{"formula": "ordered Ga0.5Al0.5P0.25As0.75", "sg": "Fmm2", "case": "+1.5% biaxial strain in the (001) plane, other dimensions held", "xc": "PET-OMat-S (machine-learned potential)", "E_strained − E_unstrained [meV atom⁻¹]": 4.836, "average in-plane normal stress (+ tensile, − compressive) [GPa]": 2.164}
{"formula": "TiInAlZnO6", "sg": "R3", "xc": "DFT-PBEsol", "single-crystal elastic constant C33 [GPa]": 271.8, "single-crystal elastic constant C44 [GPa]": 57.78, "largest normal-mode wavenumber at the simulation cell's Brillouin-zone center [cm⁻¹]": 681.1, "ΔE_mix vs. R3 ZnIn2TiO6 and R3 ZnAl2TiO6 [meV atom⁻¹]": 25.73, "νH": 0.336, "longitudinal sound velocity vl (polycrystalline) [km/s]": 6.865}
{"formula": "Sn2YLi", "sg": "I4/mmm", "xc": "DFT-PBEsol", "orientationally averaged ρλ figure of merit [10⁻¹⁶ Ω m²]": 19.84, "product of resistivity and electron mean free path in the ab plane [10⁻¹⁶ Ω m²]": 18.85, "ρ × λ parallel to the c axis [10⁻¹⁶ Ω m²]": 22.16, "νH": 0.315, "longitudinal sound velocity vl (polycrystalline) [km/s]": 3.826, "transverse sound velocity vt of the polycrystalline aggregate [km/s]": 1.989}
{"formula": "ThCdK2Te3S", "sg": "Pm", "xc": "DFT-PBEsol", "bulk modulus [GPa]": 20}
{"formula": "Cs2AsOF5", "sg": "I4mm", "xc": "DD-RSH-CAM+SOC", "calculated Eg^dir [eV]": 9.347}
{"formula": "TiNiCuAl", "sg": "P63mc", "xc": "rVV10", "cell volume per atom [Å³ per atom]": 13.9}
{"formula": "LaRhBN", "sg": "P4/nmm", "xc": "MACE-MPA-0 (machine-learned potential)", "single-crystal elastic constant C44 [GPa]": 53.93, "νH": 0.299, "longitudinal sound velocity vl (polycrystalline) [km/s]": 5.496, "transverse sound velocity vt of the polycrystalline aggregate [km/s]": 2.943, "θD from the mean sound velocity [K]": 406.1}
{"formula": "GaHg2AgSe4", "sg": "I-42m", "xc": "CAM-B3LYP", "calculated Eg^dir [eV]": 2.823}